Relaxed structures from a DFT study of Sc on Hf's site near the interface of monoclinic HfO2(001) on amorphous SiO2

They can include metastable forms and reference structures, such as a clean host or a free molecule. Learned potentials proposed many of the starting structures, and made any amorphous part.

A periodic cell (Hf49O178ScSi39, net moment 1 μB), relaxed in r2SCAN:
267
Lattice="11.4649 0 0 0.1224 11.5557 0 0 0 26.6217" pbc="T T T"
O 0.518 4.046 0.044
O 10.483 1.816 0.069
O 2.935 8.586 0.147
O 7.926 8.861 0.142
O 3.47 11.299 0.108
O 5.964 4.193 0.163
O 1.115 6.678 0.152
O 2.76 2.259 0.513
O 0.616 9.258 0.484
O 9.603 5.273 0.585
O 7.408 0.241 0.653
Hf 5.639 11.344 0.722
O 5.803 6.584 0.789
Sc 3.76 6.726 0.874
Hf 10.023 8.995 0.96
Hf 0.744 2.214 1.221
Hf 7.662 4.586 1.192
Hf 9.097 0.796 1.379
Hf 4.564 3.157 1.455
Hf 0.159 5.584 1.581
Hf 2.403 10.034 1.569
O 8.224 2.763 1.696
Hf 6.876 7.929 1.702
O 1.183 0.296 1.77
O 3.557 4.883 1.774
O 5.772 9.604 1.808
O 10.629 7.345 2.004
O 5.428 1.429 2.374
O 10.094 10.69 2.383
O 0.906 3.739 2.542
O 7.815 6.111 2.546
O 3.272 8.351 2.629
O 10.77 1.741 2.716
O 8.609 8.642 2.722
O 6.231 4.044 2.751
O 3.879 10.947 2.762
O 1.595 6.252 2.893
O 3.492 2.822 3.25
O 8.137 0.598 3.269
O 10.365 5.122 3.272
O 1.212 9.719 3.264
O 5.888 7.553 3.485
Hf 0.325 11.548 3.639
Hf 7.112 2.317 3.651
Hf 2.598 4.639 3.705
Hf 9.515 6.951 3.733
Hf 4.813 9.308 3.745
Hf 3.966 1.014 4.045
Hf 10.852 3.35 4.149
Hf 1.779 7.92 4.14
Hf 8.66 10.308 4.078
Hf 6.312 5.669 4.192
O 1.926 0.757 4.41
O 6.646 10.044 4.406
O 8.83 3.06 4.462
O 4.315 5.377 4.487
O 11.23 7.565 4.58
O 5.866 1.318 5.021
O 10.539 10.546 5.034
O 1.301 3.631 5.108
O 8.223 5.923 5.15
O 3.662 8.232 5.191
O 11.14 1.46 5.324
O 4.368 10.713 5.342
O 6.583 3.776 5.354
O 2.066 6.073 5.44
O 8.943 8.389 5.376
O 3.589 2.022 5.912
O 1.365 8.975 5.926
O 8.273 11.286 5.91
O 10.49 4.352 5.976
O 5.956 6.579 6.06
Hf 1.58 1.726 6.284
Hf 8.473 4.049 6.34
Hf 10.85 8.613 6.346
Hf 6.279 10.947 6.282
Hf 3.925 6.344 6.395
Hf 9.9 0.406 6.7
Hf 5.312 2.734 6.713
Hf 0.77 5.048 6.794
Hf 7.707 7.335 6.795
Hf 3.106 9.642 6.757
O 2.137 11.439 7.046
O 8.952 2.218 7.108
O 4.364 4.515 7.144
O 6.706 9.112 7.085
O 11.311 6.844 7.237
O 6.206 1.03 7.644
O 10.878 10.271 7.642
O 1.652 3.337 7.716
O 8.576 5.634 7.782
O 4.001 7.941 7.787
O 0.091 1.282 7.943
O 4.78 10.507 7.932
O 7.009 3.616 7.982
O 9.349 8.183 8.039
O 2.445 5.902 8.056
O 8.82 0.07 8.512
O 4.283 2.417 8.543
O 2.003 9.287 8.517
O 11.159 4.699 8.634
O 6.669 7.025 8.69
Hf 7.909 1.862 8.895
Hf 5.666 8.796 8.945
Hf 1.085 11.105 8.878
Hf 3.323 4.194 8.984
Hf 10.232 6.504 9.078
Hf 4.702 0.582 9.284
Hf 0.162 2.881 9.375
Hf 7.103 5.193 9.438
Hf 9.381 9.824 9.357
Hf 2.496 7.542 9.466
O 2.705 0.238 9.671
O 7.393 9.525 9.723
O 9.633 2.433 9.858
O 5.095 4.882 9.864
O 0.53 7.09 9.929
O 6.592 0.826 10.245
O 11.26 10.114 10.206
O 2.026 3.159 10.309
O 8.966 5.37 10.413
O 4.434 7.721 10.403
O 0.458 0.979 10.545
O 7.33 3.28 10.53
O 5.136 10.218 10.515
O 2.831 5.587 10.649
O 9.69 7.905 10.737
O 4.318 1.6 11.075
O 2.113 8.828 11.119
O 8.969 10.944 11.136
O 11.255 3.849 11.268
Hf 2.314 1.192 11.533
O 6.718 6.099 11.53
Hf 9.216 3.614 11.593
Hf 4.712 5.905 11.64
Hf 7.061 10.444 11.603
Hf 0.116 8.235 11.72
Hf 6.132 2.179 11.791
Hf 10.754 11.519 11.835
Hf 3.858 9.451 11.909
Hf 1.556 4.574 12.044
Hf 8.418 7.013 12.384
O 7.528 8.743 12.372
O 3.032 11.13 12.362
O 5.008 3.834 12.493
O 1.466 6.863 12.582
O 11.001 9.82 12.718
O 9.642 1.64 12.796
O 7.211 0.653 12.877
O 2.539 2.87 12.853
O 7.608 3.058 13.046
O 4.012 7.7 13.016
O 0.701 0.646 13.146
O 9.357 4.915 13.105
O 5.465 10.486 13.092
O 10.489 7.051 13.18
O 3.291 5.378 13.284
Si 3.998 3.078 13.55
O 4.777 1.572 13.616
Si 8.251 1.691 13.646
Si 2.719 6.871 13.603
O 0.482 4.764 13.672
Si 10.591 5.565 13.954
Si 5.037 0.023 14.249
O 1.604 9.812 14.271
O 8.093 6.926 14.371
Si 0.845 11.284 14.469
O 3.882 3.5 15.06
O 2.299 7.391 15.082
O 3.942 10.995 15.098
O 10.802 11.033 15.065
O 8.207 1.667 15.27
O 6.147 0.229 15.394
Si 1.601 8.785 15.542
O 8.95 9.139 15.546
O 10.408 5.373 15.557
O 1.546 0.412 15.71
Si 8.243 7.676 15.772
O 11.511 8.63 15.939
Si 10.351 9.78 16.005
Si 6.896 1.376 16.235
Si 2.909 11.106 16.32
O 6 2.729 16.426
O 6.782 7.85 16.421
Si 4.606 3.574 16.489
O 2.424 9.589 16.7
O 4.782 5.152 16.773
O 9.071 6.936 16.988
Si 10.277 5.867 17.091
O 3.535 2.962 17.522
O 10.25 10.319 17.51
O 3.426 0.309 17.583
O 0.199 6.557 17.567
O 7.216 0.783 17.704
O 4.588 7.707 17.665
Si 6.096 8.322 17.788
Si 4.232 6.141 17.939
O 6.319 9.912 17.865
O 2.657 5.975 18.161
O 10.019 4.722 18.257
Si 3.087 1.684 18.384
O 1.512 1.699 18.709
Si 7.04 11.084 18.718
Si 1.233 6.37 18.788
Si 10.075 10.582 19.08
O 6.68 7.718 19.191
O 5.039 5.656 19.253
O 8.475 10.682 19.375
O 10.746 0.377 19.462
O 1.361 7.732 19.629
O 3.99 1.735 19.707
Si 10.724 4.399 19.718
O 0.67 5.196 19.748
Si 0.391 1.473 19.863
O 10.762 9.382 19.933
O 5.96 11.39 19.88
O 11.028 2.845 19.995
Si 6.18 6.453 20.066
O 7.434 5.499 20.361
Si 0.748 8.923 20.506
O 1.828 10.144 20.463
Si 4.832 0.789 20.701
O 9.825 4.869 20.985
O 1.189 1.015 21.223
O 5.845 1.713 21.542
O 5.482 6.843 21.487
Si 8.352 5.022 21.602
Si 2.205 11.248 21.602
O 3.811 11.554 21.573
O 5.226 4.208 21.952
O 0.586 8.475 22.06
O 7.754 3.596 22.158
Si 6.245 3.02 22.377
Si 5.017 5.707 22.545
O 8.301 6.163 22.78
O 1.731 10.611 23.04
O 3.515 5.85 23.052
Si 0.79 9.311 23.432
O 6.052 2.533 23.921
O 5.962 5.803 23.86
O 10.814 9.768 23.99
Si 7.356 6.557 24.057
O 10.139 0.667 24.305
O 1.632 4.82 24.348
O 7.098 8.121 24.324
O 11.309 2.946 24.389
Si 3.172 5.23 24.523
O 8.296 10.367 24.491
O 3.586 1.374 24.635
O 1.411 8.385 24.601
O 4.011 3.87 24.831
O 10.597 5.41 24.776
Si 9.823 10.734 24.799
Si 4.787 2.475 24.905
Si 0.307 4.349 25.064
Si 11.106 1.579 25.179
Si 7.275 9.405 25.317
O 8.063 5.935 25.398
O 1.129 1.005 25.651
O 3.503 6.25 25.671
O 5.943 10.211 25.709
Si 9.63 6.161 25.817
Si 2.748 1.044 25.983
O 10.053 7.681 26.002
Si 1.465 8.149 26.202
O 5.255 1.961 26.402
O 9.97 10.76 26.421

A periodic cell (Hf49O178ScSi39, charge -1), relaxed in r2SCAN:
267
Lattice="11.4649 0 0 0.1224 11.5557 0 0 0 26.6217" pbc="T T T"
O 0.521 4.063 0.034
O 10.472 1.837 0.091
O 1.081 6.708 0.143
O 2.901 8.627 0.119
O 7.942 8.891 0.129
O 3.434 11.315 0.075
O 6.139 4.128 0.285
O 2.764 2.295 0.502
O 9.636 5.297 0.534
O 0.599 9.287 0.492
O 7.436 0.267 0.62
O 5.629 6.957 0.654
Hf 5.657 11.411 0.686
Sc 3.707 6.787 0.859
Hf 10.01 9.017 0.963
Hf 0.767 2.235 1.211
Hf 7.731 4.517 1.229
Hf 9.107 0.801 1.395
Hf 4.696 3.217 1.381
Hf 2.402 10.071 1.545
Hf 0.153 5.597 1.564
Hf 6.83 7.99 1.67
O 1.18 0.315 1.766
O 8.298 2.712 1.803
O 3.621 4.911 1.771
O 5.824 9.723 1.87
O 10.624 7.355 1.992
O 5.474 1.464 2.362
O 10.119 10.708 2.389
O 0.915 3.768 2.53
O 7.762 6.171 2.49
O 3.271 8.395 2.615
O 10.802 1.759 2.734
O 8.633 8.678 2.729
O 6.287 4.044 2.819
O 3.857 10.991 2.761
O 1.61 6.274 2.867
O 3.53 2.85 3.229
O 10.328 5.122 3.236
O 8.134 0.572 3.283
O 1.214 9.74 3.262
O 5.864 7.578 3.479
Hf 0.211 0.009 3.635
Hf 7.138 2.312 3.671
Hf 2.64 4.648 3.651
Hf 9.501 6.971 3.701
Hf 4.817 9.352 3.728
Hf 3.976 1.061 4.014
Hf 10.866 3.37 4.138
Hf 1.782 7.939 4.116
Hf 8.668 10.309 4.083
Hf 6.318 5.704 4.166
O 1.935 0.792 4.405
O 6.656 10.035 4.448
O 8.854 3.049 4.503
O 4.326 5.392 4.496
O 11.223 7.577 4.566
O 5.867 1.321 5.032
O 10.544 10.56 5.042
O 1.31 3.649 5.095
O 8.222 5.935 5.128
O 3.658 8.25 5.181
O 11.148 1.477 5.335
O 4.368 10.73 5.342
O 6.599 3.787 5.385
O 2.069 6.097 5.432
O 8.945 8.396 5.382
O 3.597 2.052 5.906
O 1.366 8.992 5.918
O 8.28 11.309 5.927
O 10.5 4.391 5.963
O 5.962 6.607 6.057
Hf 1.592 1.749 6.267
Hf 8.484 4.064 6.334
Hf 10.856 8.628 6.329
Hf 6.281 10.966 6.277
Hf 3.931 6.365 6.375
Hf 9.907 0.424 6.694
Hf 5.319 2.753 6.705
Hf 3.11 9.659 6.736
Hf 0.782 5.069 6.768
Hf 7.708 7.352 6.782
O 2.141 11.457 7.041
O 8.972 2.243 7.13
O 4.374 4.539 7.149
O 6.718 9.131 7.103
O 11.319 6.863 7.234
O 10.883 10.288 7.642
O 6.215 1.056 7.655
O 1.659 3.363 7.711
O 8.581 5.66 7.778
O 4.007 7.964 7.781
O 0.102 1.302 7.948
O 4.785 10.528 7.931
O 7.021 3.635 7.996
O 9.357 8.201 8.04
O 2.45 5.925 8.051
O 8.829 0.089 8.521
O 4.283 2.434 8.545
O 2.006 9.305 8.51
O 11.159 4.714 8.627
O 6.669 7.039 8.693
Hf 7.916 1.88 8.894
Hf 5.672 8.814 8.935
Hf 1.091 11.122 8.865
Hf 3.326 4.214 8.97
Hf 10.24 6.52 9.061
Hf 4.712 0.602 9.276
Hf 9.387 9.841 9.346
Hf 0.167 2.901 9.362
Hf 7.108 5.21 9.428
Hf 2.501 7.562 9.447
O 2.713 0.251 9.67
O 7.4 9.538 9.729
O 9.642 2.446 9.87
O 5.101 4.896 9.866
O 0.535 7.111 9.922
O 11.264 10.129 10.203
O 6.597 0.839 10.251
O 2.028 3.175 10.304
O 8.967 5.389 10.414
O 4.434 7.736 10.402
O 0.465 0.994 10.543
O 7.337 3.296 10.536
O 5.142 10.233 10.513
O 2.833 5.601 10.643
O 9.695 7.919 10.738
O 4.325 1.618 11.075
O 2.115 8.851 11.112
O 8.973 10.96 11.139
O 11.26 3.874 11.264
Hf 2.321 1.208 11.521
O 6.719 6.12 11.534
Hf 9.221 3.632 11.587
Hf 4.715 5.925 11.628
Hf 7.067 10.457 11.599
Hf 0.121 8.257 11.707
Hf 6.138 2.195 11.789
Hf 10.758 11.537 11.825
Hf 3.857 9.469 11.899
Hf 1.562 4.59 12.029
Hf 8.425 7.028 12.367
O 7.54 8.759 12.378
O 3.038 11.15 12.366
O 5.013 3.849 12.495
O 1.47 6.887 12.574
O 11.012 9.842 12.716
O 9.647 1.654 12.8
O 2.541 2.886 12.845
O 7.213 0.668 12.881
O 4.011 7.729 13.019
O 0.701 0.664 13.145
O 7.613 3.075 13.05
O 9.368 4.931 13.103
O 5.469 10.497 13.091
O 10.495 7.073 13.178
O 3.297 5.4 13.278
Si 3.999 3.089 13.541
O 4.779 1.585 13.615
Si 8.255 1.706 13.644
Si 2.721 6.891 13.594
O 0.495 4.786 13.667
Si 10.603 5.586 13.943
Si 5.035 0.036 14.242
O 1.603 9.827 14.269
O 8.091 6.929 14.359
Si 0.837 11.296 14.46
O 3.872 3.502 15.055
O 2.295 7.404 15.077
O 3.936 11.013 15.092
O 10.794 11.044 15.06
O 8.205 1.677 15.271
O 6.141 0.239 15.394
O 10.423 5.396 15.549
Si 1.598 8.798 15.536
O 8.944 9.143 15.539
O 1.533 0.421 15.709
Si 8.234 7.68 15.757
O 11.507 8.644 15.933
Si 10.343 9.789 15.994
Si 6.891 1.386 16.23
Si 2.902 11.12 16.311
O 5.998 2.742 16.422
O 6.771 7.851 16.407
Si 4.603 3.586 16.477
O 4.773 5.168 16.75
O 2.421 9.602 16.695
O 9.054 6.937 16.979
Si 10.271 5.881 17.08
O 3.538 2.981 17.52
O 10.233 10.329 17.499
O 3.422 0.325 17.573
O 0.175 6.591 17.576
O 7.209 0.79 17.7
O 4.58 7.717 17.654
Si 6.095 8.318 17.78
Si 4.215 6.152 17.917
O 6.337 9.905 17.86
O 2.637 5.993 18.127
O 10.02 4.724 18.234
Si 3.088 1.699 18.378
O 1.512 1.721 18.699
Si 7.039 11.088 18.713
Si 1.224 6.387 18.781
Si 10.075 10.594 19.07
O 5.008 5.651 19.232
O 6.667 7.698 19.18
O 10.752 0.387 19.443
O 8.477 10.699 19.375
O 1.37 7.742 19.63
O 3.993 1.744 19.698
Si 10.718 4.408 19.7
O 0.666 5.204 19.733
Si 0.392 1.486 19.852
O 10.769 9.392 19.913
O 5.947 11.383 19.863
O 11.022 2.854 19.98
Si 6.156 6.432 20.053
O 7.403 5.462 20.329
Si 0.753 8.939 20.499
O 1.831 10.161 20.451
Si 4.836 0.798 20.692
O 9.808 4.882 20.954
O 1.191 1.03 21.208
O 5.871 1.718 21.506
O 5.458 6.825 21.469
O 3.69 0.013 21.564
Si 8.335 5.028 21.58
Si 2.205 11.264 21.598
O 5.238 4.197 21.956
O 0.58 8.494 22.048
O 7.761 3.602 22.162
Si 6.256 3.009 22.379
Si 5.019 5.696 22.552
O 8.283 6.203 22.713
O 1.723 10.627 23.027
O 3.518 5.801 23.06
Si 0.768 9.336 23.423
O 5.98 5.828 23.846
O 6.043 2.485 23.901
O 10.787 9.805 23.946
Si 7.371 6.597 24.023
O 10.121 0.691 24.311
O 1.682 4.664 24.325
O 7.103 8.159 24.287
O 11.21 2.981 24.399
Si 3.187 5.189 24.545
O 8.283 10.398 24.486
O 3.508 1.436 24.572
O 1.372 8.412 24.593
O 10.681 5.492 24.747
Si 9.81 10.756 24.797
Si 4.783 2.44 24.9
O 4.116 3.898 24.918
Si 0.314 4.355 25.052
Si 11.075 1.609 25.195
O 8.12 5.984 25.325
Si 7.27 9.423 25.312
O 1.111 1.064 25.654
O 3.403 6.267 25.652
O 5.937 10.222 25.705
Si 9.669 6.206 25.783
Si 2.746 1.088 25.969
O 10.073 7.731 25.984
Si 1.43 8.179 26.196
O 5.186 1.823 26.361
O 9.983 10.771 26.412

A periodic cell (Hf49O178ScSi39, charge +1), relaxed in r2SCAN:
267
Lattice="11.4649 0 0 0.1224 11.5557 0 0 0 26.6217" pbc="T T T"
O 0.543 4.072 0.028
O 1.012 6.732 0.037
O 10.493 1.819 0.093
O 2.9 8.613 0.135
O 7.975 8.854 0.111
O 3.462 11.317 0.072
O 6.16 4.13 0.276
O 2.787 2.287 0.531
O 9.652 5.269 0.526
O 0.601 9.291 0.468
O 7.448 0.25 0.626
O 5.555 6.951 0.655
Hf 5.654 11.394 0.716
Hf 10.016 9.014 0.988
Sc 3.66 6.818 1.053
Hf 0.782 2.217 1.211
Hf 7.762 4.488 1.234
Hf 9.136 0.778 1.398
Hf 4.708 3.203 1.415
Hf 0.144 5.562 1.578
Hf 2.416 10.077 1.555
Hf 6.835 7.954 1.652
O 1.195 0.301 1.767
O 8.304 2.675 1.782
O 3.66 4.897 1.804
O 5.861 9.697 1.873
O 10.648 7.341 1.984
O 5.488 1.439 2.372
O 10.137 10.677 2.389
O 0.924 3.758 2.53
O 7.77 6.151 2.464
O 3.293 8.382 2.613
O 10.813 1.737 2.729
O 8.629 8.652 2.717
O 3.891 10.971 2.747
O 6.31 4.015 2.813
O 1.666 6.277 2.791
O 3.551 2.837 3.246
O 10.342 5.105 3.215
O 8.155 0.551 3.282
O 1.234 9.726 3.258
O 5.866 7.546 3.45
Hf 0.345 11.552 3.65
Hf 7.149 2.283 3.685
Hf 2.644 4.628 3.669
Hf 9.508 6.959 3.705
Hf 4.845 9.337 3.74
Hf 3.986 1.04 4.033
Hf 10.876 3.344 4.149
Hf 1.788 7.925 4.126
Hf 8.675 10.289 4.095
Hf 6.328 5.676 4.17
O 1.948 0.771 4.404
O 8.865 3.037 4.489
O 4.336 5.375 4.493
O 6.668 10.009 4.454
O 11.236 7.556 4.555
O 5.88 1.304 5.037
O 10.557 10.545 5.041
O 1.321 3.63 5.094
O 8.233 5.923 5.111
O 3.668 8.239 5.174
O 11.159 1.463 5.328
O 4.38 10.717 5.339
O 6.61 3.772 5.38
O 2.073 6.078 5.401
O 8.958 8.38 5.369
O 3.608 2.029 5.913
O 1.376 8.969 5.921
O 8.288 11.289 5.925
O 10.507 4.379 5.952
O 5.97 6.595 6.045
Hf 1.602 1.735 6.278
Hf 8.491 4.051 6.339
Hf 10.861 8.615 6.335
Hf 6.29 10.953 6.292
Hf 3.939 6.353 6.373
Hf 9.913 0.412 6.702
Hf 5.33 2.743 6.715
Hf 3.122 9.649 6.744
Hf 0.786 5.056 6.772
Hf 7.713 7.342 6.785
O 2.142 11.438 7.036
O 8.977 2.231 7.123
O 4.38 4.528 7.141
O 6.723 9.117 7.1
O 11.325 6.849 7.225
O 10.892 10.273 7.642
O 6.221 1.04 7.657
O 1.665 3.349 7.707
O 8.584 5.647 7.766
O 4.012 7.948 7.777
O 0.106 1.292 7.941
O 4.789 10.515 7.929
O 7.026 3.622 7.992
O 2.452 5.914 8.035
O 9.362 8.19 8.028
O 8.839 0.081 8.518
O 4.294 2.429 8.547
O 2.019 9.297 8.525
O 11.165 4.705 8.62
O 6.676 7.03 8.687
Hf 7.92 1.87 8.9
Hf 5.677 8.801 8.94
Hf 1.092 11.115 8.869
Hf 3.333 4.202 8.967
Hf 10.241 6.51 9.061
Hf 4.712 0.591 9.282
Hf 9.391 9.829 9.35
Hf 0.166 2.89 9.365
Hf 7.109 5.199 9.43
Hf 2.502 7.539 9.445
O 2.712 0.255 9.659
O 7.402 9.54 9.719
O 9.644 2.442 9.869
O 5.099 4.892 9.862
O 0.531 7.11 9.917
O 11.275 10.116 10.208
O 6.598 0.836 10.254
O 2.034 3.165 10.301
O 8.972 5.383 10.403
O 4.43 7.732 10.404
O 0.464 0.989 10.534
O 7.339 3.291 10.534
O 5.146 10.226 10.51
O 2.829 5.596 10.634
O 9.682 7.926 10.725
O 4.324 1.604 11.079
O 2.117 8.824 11.132
O 8.976 10.96 11.129
O 11.266 3.858 11.27
Hf 2.318 1.206 11.52
O 6.72 6.107 11.527
Hf 9.221 3.63 11.593
Hf 4.719 5.91 11.636
Hf 7.066 10.478 11.591
Hf 0.097 8.277 11.702
Hf 6.139 2.198 11.796
Hf 10.753 11.553 11.829
Hf 3.89 9.447 11.91
Hf 1.577 4.576 12.012
O 7.513 8.758 12.35
O 3.037 11.122 12.332
Hf 8.414 7.03 12.365
O 5.005 3.846 12.491
O 1.474 6.92 12.564
O 10.992 9.853 12.713
O 9.649 1.662 12.801
O 2.54 2.883 12.846
O 7.219 0.676 12.877
O 7.62 3.081 13.047
O 4.027 7.706 13.025
O 0.723 0.659 13.125
O 9.371 4.952 13.092
O 5.465 10.507 13.083
O 10.486 7.1 13.166
O 3.277 5.397 13.263
O 4.772 1.583 13.618
Si 3.998 3.087 13.552
O 0.512 4.859 13.646
Si 2.725 6.89 13.605
Si 8.258 1.712 13.654
Si 10.595 5.62 13.94
Si 5.039 0.037 14.256
O 8.071 6.963 14.348
O 1.601 9.829 14.254
Si 0.849 11.304 14.457
O 10.799 11.066 15.039
O 3.885 3.536 15.052
O 2.282 7.407 15.074
O 3.942 10.996 15.09
O 8.208 1.685 15.274
O 6.153 0.243 15.391
O 10.415 5.415 15.534
Si 1.585 8.806 15.531
O 8.934 9.173 15.513
O 1.552 0.433 15.692
Si 8.217 7.718 15.758
O 11.491 8.66 15.911
Si 10.334 9.814 15.979
Si 6.893 1.394 16.238
Si 2.907 11.121 16.312
O 5.995 2.746 16.413
O 6.762 7.894 16.413
Si 4.605 3.596 16.487
O 2.406 9.608 16.689
O 4.79 5.17 16.785
O 9.044 6.961 16.957
Si 10.258 5.904 17.07
O 3.526 2.98 17.505
O 10.223 10.358 17.478
O 3.425 0.327 17.569
O 0.16 6.617 17.56
O 4.557 7.728 17.634
O 7.205 0.803 17.706
Si 6.061 8.35 17.782
Si 4.194 6.167 17.923
O 6.286 9.94 17.869
O 2.613 5.992 18.095
O 10.001 4.744 18.213
Si 3.073 1.703 18.366
O 1.493 1.714 18.669
Si 7.023 11.105 18.721
Si 1.21 6.403 18.762
Si 10.059 10.605 19.054
O 6.616 7.742 19.196
O 4.946 5.705 19.277
O 10.725 0.4 19.44
O 8.461 10.69 19.363
O 1.379 7.76 19.605
O 3.967 1.758 19.692
Si 10.699 4.425 19.677
O 0.64 5.233 19.722
Si 0.371 1.502 19.825
O 10.762 9.398 19.883
O 5.955 11.426 19.888
O 11.01 2.873 19.951
Si 6.108 6.484 20.077
O 7.358 5.515 20.34
O 1.817 10.184 20.431
Si 0.748 8.955 20.464
Si 4.811 0.822 20.694
O 9.777 4.889 20.928
O 1.174 1.059 21.186
O 5.805 1.76 21.542
O 5.432 6.864 21.516
O 3.668 0.031 21.564
Si 8.313 5.053 21.557
Si 2.183 11.294 21.569
O 5.162 4.239 22.017
O 0.576 8.509 22.02
O 7.713 3.641 22.145
Si 6.213 3.056 22.384
Si 5.007 5.745 22.606
O 8.297 6.212 22.717
O 1.685 10.669 23.005
O 3.537 5.912 23.211
Si 0.769 9.355 23.382
O 6.053 2.556 23.928
O 5.994 5.839 23.885
Si 7.388 6.606 24.014
O 10.785 9.758 23.967
O 10.156 0.661 24.31
O 1.672 4.629 24.297
O 7.115 8.169 24.279
O 11.203 2.961 24.401
O 8.286 10.412 24.494
O 3.543 1.483 24.602
Si 3.144 5.176 24.604
O 1.427 8.454 24.552
O 10.676 5.472 24.73
Si 9.821 10.737 24.79
Si 4.815 2.484 24.935
O 4.119 3.944 25.017
Si 0.303 4.333 25.04
Si 11.095 1.587 25.194
O 8.125 6.011 25.34
Si 7.283 9.421 25.302
O 1.138 1.073 25.667
O 5.955 10.207 25.737
O 3.18 6.191 25.834
Si 9.676 6.177 25.775
Si 2.77 1.097 25.979
O 10.108 7.703 25.994
Si 1.445 8.222 26.143
O 5.226 1.843 26.39
O 9.978 10.753 26.417
